Calculated properties

Sc3Ir2In (P4/mmm) by r2SCAN → bulk resistivity at room temperature 18.9 μΩ·cm